Calculated properties

DFT (PBEsol) gives TiHfCP (P3m1) a bulk modulus of 183 GPa.

PET-OMat-S (machine-learned potential) predicts that NiAgIn2 (Fm-3m) has a bulk modulus of 80 GPa.

DFT (PBEsol) gives Mg2Si (Fm-3m) (uniaxial [111] strain of -1.6%) a bulk modulus of 58 GPa. Experimentally, unstrained Mg2Si (Fm-3m) has a bulk modulus of 57 GPa.

DFT (PBEsol) predicts that white tin (Sn) (at a pressure of 4.5 GPa) has a bulk modulus of 77 GPa. When Sn (I41/amd) at ambient pressure is measured, the bulk modulus is 52 GPa (polycrystal, annealed, commercial purity).

DFT (PBEsol) predicts that PbCl2 (Fm-3m) has a bulk modulus of 44 GPa. In experiments on PbCl2 (orthorhombic, Pnma), the bulk modulus is 28.94 GPa (298 K, adiabatic, Hill average of single-crystal constants, Brillouin scattering elastic constants).

PET-OMAD-S (machine-learned potential) predicts that rock-salt NaCl (Fm-3m) (at a pressure of 4 GPa) has a bulk modulus of 43 GPa. In experiments on NaCl (halite, Fm-3m) at ambient pressure, the bulk modulus is 23.8 GPa (static compression).

PET-OMat-S (machine-learned potential) gives WMoCuAl5 (P4/mmm) a bulk modulus of 144 GPa.

DFT (r2SCAN) predicts that NiCuGa (P3m1) has a bulk modulus of 147 GPa.